First-principles data

Compound; Symmetry; Theory; Remark; Magnetization M [μB per atom]
SmSCl; Pmmn, No. 59; vdW-DF-cx; 4f moments left out; 0.00